Al-doped polar orthorhombic HfO2 (Pca2₁) with Al on 6.25% of cation sites, compensating vacancies on 1.56% of O sites, and the dopants filling adjacent cation planes normal to b in turn, σ = 0, Hf30Al2O63 supercell by DFT-LDA => mean static permittivity (at fixed strain) 21.7, static permittivity along the long axis a (at fixed strain) 18.3, static permittivity along b (at fixed strain) 23.6, static permittivity along the polar axis c (at fixed strain) 23.3
gas-phase reaction WOCl4(PMe3) → WOCl4 + PMe3 by ωB97M-V//PBE0-D3(BJ) (remark: this method missed its lab check) => bond dissociation enthalpy at 298 K 99.3 kJ/mol, Gibbs energy of reaction at 298 K and 1 bar 51 kJ/mol, Gibbs energy of reaction at 500 K and 1 bar 17 kJ/mol, Gibbs energy of reaction at 700 K and 1 bar -17 kJ/mol
gas-phase dissociative electron attachment e⁻ + GeMe3(NHtBu) → GeMe2(NHtBu) + CH3⁻ by r2SCAN-D4//ωB97X-D3(BJ) (remark: not checked against measurements) => thermochemical threshold energy at 0 K 3.11 eV
elementary step MoOCl3* + Si* → MoOCl2* + SiCl* on Mo(110) by harmonic transition-state theory on optB88-vdW//rev-vdW-DF2 (remark: the same calculation in rev-vdW-DF2 missed its lab check on barriers) => log10 of the forward rate constant in s⁻¹ (200 °C, per site at unit coverages) -0.3, log10 of the forward rate constant in s⁻¹ (300 °C, per site at unit coverages) 2.0, log10 of the forward rate constant in s⁻¹ (400 °C, per site at unit coverages) 3.6, log10 of the backward rate constant in s⁻¹ (300 °C, per site at unit coverages) 5.2
amorphous HfO2 with 6.7 OH per nm², N atom (bonded to 3 C, and to Hf of the surface) of intact adsorbed NMe3, coverage 0.84 per nm² by HSE06 ΔSCF on r2SCAN+rVV10 geometries (remark: not checked against measurements; one small patch, and a learned potential made the glass) => core-level N 1s binding-energy shift (relative to N bonded to 3 C in gaseous NMe3) -0.07 eV
BN (space group F-43m), C on B's site, charge -1, C relaxed off the site by r²SCAN => distance from C to N (the 4th nearest N among the neighbors of C and of its starting site) 2.37 Å, stretching force constant between C and N (the 4th nearest N among the neighbors of C and of its starting site) 1.3 eV/Å²
SiO2 on Si(001) under 1.5% biaxial tension, O atom (bonded to 2 Si at 1.63 Å with an angle of 151°; 6.0 Å from the defect's centre; 5.0 Å into the amorphous SiO2 from the interface) at interstitial H (charge +1; 4.7 Å into the amorphous SiO2 from the interface) in a stack by HSE (remark: one small model of the interface) => intrinsic-atomic-orbital (IAO) charge of O (ground state) -0.92 e
Pca2_1 ZrO2 (111) slab in vacuum (5 cation layers), polar axis c, in-plane lattice relaxed, with areas as cut, with 1 × (OH⁻ added on the positive face and H⁺ added on the negative face) per 46 Å² cell by LDA on r2SCAN+rVV10 geometries (remark: not checked against measurements; sensitive to the arrangement of H) => vacuum level at the polarization's positive face minus that at its negative face -0.03 eV
the reaction 1/2 [NiCl2]2(g) + 6 SiH2I2(g) → NiSi2(s) + 3 SiI4(g) + SiCl2(g) + 6 H2(g) by rev-vdW-DF2 (remark: this method missed its lab check, putting depositions too far uphill) => electronic reaction energy -2.51 eV, reaction free energy with each gas at 1 bar (200 °C) -3.91 eV, reaction free energy with each gas at 1 bar (300 °C) -4.15 eV, reaction free energy with each gas at 1 bar (400 °C) -4.41 eV
4H-silicon carbide (space group No. 186), defect pair of a B substitutional on Si and interstitial C (B(Si)–C(i)), 4H polytype, charge +1, Cs symmetry, local vibrational mode: the 2nd highest of 5 by r²SCAN => isotope shift of the harmonic wavenumber (¹³C in place of ¹²C at the defect's C) -23.1 cm-1
a-InGaZnO4 (cooling rate 270 K/ps), Ga atom (bonded to 4 O; 3.40 Å from the defect) at an O vacancy (charge +2; the missing O was bonded to 1 In, 1 Ga and 2 Zn; nearest metals Ga at 2.2 Å, In at 2.4 Å, Zn at 2.7 Å, Zn at 2.9 Å and Ga at 3.3 Å) by HSE06 on r2SCAN geometries (remark: such values missed their lab check; a learned potential made the glass) => quadrupole coupling C_Q of ⁷¹Ga 20.0 MHz
outward diffusion of N at the ferromagnetic Co(0001) surface, 2.1 N atoms/nm², from the lowest-energy site at a depth of 2.15–4.3 Å to the lowest-energy site within 2.15 Å below the surface by RPBE + harmonic transition-state theory on rescaled rev-vdW-DF2 geometries and vibrations => log10 of the rate constant in s⁻¹ (200 °C) -1.8, log10 of the rate constant in s⁻¹ (300 °C) 0.8, log10 of the rate constant in s⁻¹ (400 °C) 2.6
periclase (magnesium oxide), C substitutional on Mg (CMg), -2 charge state with 2 unpaired spins, carbon displaced to an interstitial-like position next to its vacated site, excluding scattering by free carriers by PBEsol (partly with r2SCAN force constants) + T-matrix and Boltzmann transport (remark: the same calculation in r2SCAN missed its lab check on dopants that give free carriers; the defect's scattering is probably a little low; leaves out scattering by the defect's spin or reorientation) => lattice thermal conductivity at 300 K (1e17 defects/cm³) 54.2 W/(m K), lattice thermal conductivity at 300 K (1e18 defects/cm³) 53.7 W/(m K), lattice thermal conductivity at 300 K (1e19 defects/cm³) 49.6 W/(m K), lattice thermal conductivity at 300 K (1e20 defects/cm³) 31.3 W/(m K), lattice thermal conductivity at 300 K (1e21 defects/cm³) 11.0 W/(m K)
cubic aluminum phosphide, Sn substitutional on P (SnP) by DD-RSH-CAM => distance from the Sn atom to its nearest neighbour, Al (charge +2) 2.59 Å, displacement of the Sn atom from the lattice site (charge +2) 0.23 Å, distance from the Sn atom to its nearest neighbour, Al (charge +1) 2.59 Å, displacement of the Sn atom from the lattice site (charge +1) 0.10 Å
gaseous SnI3, name: tin triiodide by ωB97X-D3(BJ) => zero-point energy 0.051 eV
gas-phase dissociative ionization e⁻ + MoCl5(NHMe2) → MoCl5⁺ + HNMe2 + 2 e⁻ by PBE0-D3(BJ)//ωB97X-D3(BJ) (remark: not checked against measurements) => thermochemical threshold energy at 0 K 10.32 eV